Simulation summary

Ga12Mg6Rh (R-3, No. 148) / r2SCAN / main component Vzz of the EFG tensor at Mg: -0.59 ×10²¹ V/m² / EFG asymmetry parameter η at the Mg site: 0.96 / magnitude of the Mg quadrupole coupling constant: 2.83 MHz / highest pure quadrupole resonance frequency of magnesium: 0.754 MHz / main component Vzz of the EFG tensor at Rh: 0.95 ×10²¹ V/m² / EFG asymmetry parameter η at the Rh site: 0.00
AlIn3Pd4 (R3, No. 146) / r2SCAN / main component Vzz of the EFG tensor at In: -8.40 ×10²¹ V/m² / EFG asymmetry parameter η at the In site: 0.29 / magnitude of the In quadrupole coupling constant: 157 MHz / highest pure quadrupole resonance frequency of indium: 26.0 MHz / main component Vzz of the EFG tensor at Al: -2.59 ×10²¹ V/m² / EFG asymmetry parameter η at the Al site: 0.00